At the r2SCAN+D3(BJ)-ATM level, the (1 1 0) surface plane of rocksalt potassium fluoride (3.8 Å slab) shows a surface energy of 0.49 J/m2.
According to BLYP, the (0 0 1) surface plane of rocksalt stannous selenide (15.0 Å slab) (remark: doubtful: it includes the strain energy of another functional's geometry) has a surface energy of 0.05 J/m2.